[PBEsol] In3GaAl2Sb6 [P3m1]: G_VRH = 23.07 GPa, Hill Young's modulus E_H = 59.41 GPa, C11 = 80.09 GPa, C12 = 34.38 GPa, C13 = 23.98 GPa, C33 = 94.26 GPa